r²SCAN gives a 2D form of ZrSnS₄ a lowest zone-center optical phonon frequency (negative if imaginary) of 43.62 1/cm.
GGA-PBEsol predicts that Cr₃Re (P4/mmm) has a lowest zone-center optical phonon frequency (negative if imaginary) of 112.5 1/cm.
DFT-LDA predicts that GeSi2O6 (C222) has a formation energy from the elements of -2.62 eV atom⁻¹.
MACE-MPA-0+D3(BJ) (machine-learned potential) predicts that Cs₂Zn₃N₂Se (P6/mmm) has a mean atomic volume of 28.4 Å³ per atom.
PET-OMat-S+D3(BJ) (machine-learned potential) predicts that W₂Mo₂Se₅Te₃ (P3m1) (+3.6% shear strain between [11-20] and [1-100]) has a strain energy per atom of 4.985 meV per atom and a shear component of the stress tensor of 2.117 GPa.
HSE06@PBE gives cubic double perovskite Ba₂CaMoO₆ (+1.5% biaxial strain in the (001) plane) a theoretical band gap of 3.79 eV.
SCAN gives HfSnS₄ (Pc) (remark: doubtful: it includes the strain energy of another functional's geometry) a formation energy from the elements of -0.93 eV atom⁻¹.
GGA-PBEsol predicts that ThSbSe (P4/nmm) has a lowest zone-center optical phonon frequency (negative if imaginary) of 56.08 1/cm.
GGA-PBE predicts that KAlF₄ (potassium tetrafluoroaluminate) (I4̄m2) (remark: doubtful) has a c lattice constant of 3.764 Å.
GGA-PBEsol gives TaSbS₅ (P2/m) a mean radius of the first coordination shell around the sulfur site of 2.495 Å.
MACE-MPA-0 (machine-learned potential) predicts that NbCu (P6̄m2) has a lowest zone-center optical phonon frequency (negative if imaginary) of 75.71 1/cm.
r²SCAN predicts that ZrHf₂Si₂Ge (Cmmm) (at 15 GPa) has a mean atomic volume of 16.2 Å³ per atom.
LAK predicts that Sc₃InGa₂N₆ (C2/c) (remark: doubtful: it includes the strain energy of another functional's geometry) has a formation energy from the elements of -1.04 eV atom⁻¹.
GGA-PBE gives Pt2PdNiSi4 (Pm) a mean atomic volume of 14.5 Å³ per atom.
DFT-LDA gives CuSnO₂ (P4mm) a mean atomic volume of 14.6 Å³ per atom.
GGA-PBE gives HfSeTe (P3̄m1) (remark: doubtful: it includes the strain energy of another functional's geometry) a formation energy from the elements of -0.97 eV atom⁻¹.